First-principles data

AuGeAs in P3m1 by DFT-HSE06 (remark: without LO-TO splitting) -> top optical phonon 169 cm⁻¹
CaHN in I4mm by DFT-HSE06 -> calculated smallest direct gap 3.477 eV
In2Ga3AlP2As4 in P1 by DFT-HSE06 -> mean distance from In to its 4 nearest neighbours 2.599 Å
Hf3ZrN in Pm-3m by DFT-r2SCAN -> volume 18.4 Å³ per atom
ScZrP2 (scandium zirconium phosphide) in R-3m by PET-OMAD-S (machine-learned potential) -> shear modulus (Hill average) 65.02 GPa, Young's modulus (Hill average) 165.2 GPa, elastic constant C11 203.7 GPa, elastic constant C12 64.35 GPa, elastic constant C13 92.96 GPa, elastic constant C33 172.7 GPa
Cs2ZrCl6 (cesium zirconium chloride) in P-3m1, uniaxial strain ε = +1.5% along [1-100] by DFT-HSE06 (remark: without LO-TO splitting) -> top optical phonon 320 cm⁻¹
dehydroxylated pyrophyllite (Al2Si4O11) in P-1, +0.75% biaxial strain parallel to (001) by SevenNet-0+D3(BJ) (machine-learned potential) -> energy relative to the unstrained cell 1.241 meV/atom, mean in-plane stress, positive in tension 2.052 GPa
ScNi2P2 (scandium nickel phosphide) in P-3m1 by DFT-r2SCAN -> energy of formation -0.99 eV per atom